## niobium gallium carbide MAX phase, +1.5% biaxial strain in the (0001) plane, other dimensions held
mBEEF results
DOS within ~0.2 eV of E_F: 0.435 states/eV per atom
E(ε) − E(0): 9.729 meV atom⁻¹
mean in-plane stress σ_∥ (positive = tensile): 6.426 GPa

## Ta₂TiWC₂ (P3m1)
r²SCAN results
DOS within ~0.2 eV of E_F: 0.212 states/eV per atom
unscreened plasma energy averaged over polarisation directions: 1.943 eV
basal-plane Drude plasma energy ħω_p: 2.048 eV
free-carrier plasma energy in the c direction: 1.714 eV
direction-averaged ρλ: 39.99 10⁻¹⁶ Ω m²
product of resistivity and electron mean free path in the ab plane: 36.39 10⁻¹⁶ Ω m²

## AlBNP (Pmm2), +2.4% uniaxial strain along [001]
OFR2 results
DOS within ~0.2 eV of E_F: 0.178 states/eV per atom
average v_F: 7.814 10⁵ m/s
E(ε) − E(0): 3.491 meV atom⁻¹
uniaxial stress σ (positive in tension): 4.249 GPa

## ScAl₂Si₂ (P3̄m1)
vdW-DF-cx results
DOS within ~0.2 eV of E_F: 0.368 states/eV per atom

## Zr₃TiP₂Te₄ (Pm), on the lattice of Zr3TiP2Se4
optB88-vdW results
DOS within ~0.2 eV of E_F: 0.440 states/eV per atom

## ZnNi2Ga (P4/mmm)
DFT-LDA results
DOS within ~0.2 eV of E_F: 0.533 states/eV per atom
average v_F: 5.265 10⁵ m/s

## ZrV₂C₂ (Immm), on the lattice of TiV2C2
GGA-PBEsol results
DOS within ~0.2 eV of E_F: 0.387 states/eV per atom

## BaAgO₂ (P4/mmm)
HSE results
DOS within ~0.2 eV of E_F: 0.126 states/eV per atom

## Al4P3Bi (R3m)
r²SCAN results
DOS within ~0.2 eV of E_F: 0.084 states/eV per atom

## Ba₂IrZnN (P4/mmm), +2% uniaxial strain along [110]
HISS results
DOS within ~0.2 eV of E_F: 0.423 states/eV per atom
E(ε) − E(0): 0.967 meV atom⁻¹
uniaxial stress σ (positive in tension): 0.734 GPa

## ScTiN (P-6m2)
r²SCAN results
DOS within ~0.2 eV of E_F: 0.408 states/eV per atom
unscreened plasma energy averaged over polarisation directions: 2.279 eV
basal-plane Drude plasma energy ħω_p: 2.359 eV
free-carrier plasma energy in the c direction: 2.108 eV
direction-averaged ρλ: 29.29 10⁻¹⁶ Ω m²
product of resistivity and electron mean free path in the ab plane: 28.96 10⁻¹⁶ Ω m²

## Hf4GaC2Se (P-6m2)
r²SCAN results
DOS within ~0.2 eV of E_F: 0.196 states/eV per atom

## YCu2Al3 (P6/mmm), +4.5% shear strain between [0001] and [11-20]
r²SCAN results
DOS within ~0.2 eV of E_F: 0.241 states/eV per atom
E(ε) − E(0): 9.024 meV atom⁻¹
tangential stress: 3.892 GPa

## ZrRuPdGa (F-43m)
r²SCAN results
DOS within ~0.2 eV of E_F: 0.655 states/eV per atom
average v_F: 4.011 10⁵ m/s
unscreened plasma energy averaged over polarisation directions: 4.480 eV
direction-averaged ρλ: 10.70 10⁻¹⁶ Ω m²

## Mg2Cu3Si (R-3m)
HISS results
DOS within ~0.2 eV of E_F: 0.220 states/eV per atom

## In₂GaAsP₂ (Cm)
TASK results
DOS within ~0.2 eV of E_F: 0.179 states/eV per atom